First-principles data

HSE06+SOC run on GaSb0.4375As0.5625/AlP heterostructure, (001) orientation, at the in-plane lattice constant of GaAs finished: electron barrier from the first layer into the second = -0.506 eV, calculated second layer's gap = 1.89 eV
r²SCAN+rVV10 run on Pm-3m TbMg(100) on Fm-3m Cu(100) finished: work of separation = 2.73 J/m², shortest distance across = 2.60 Å, contact potential = -1.66 eV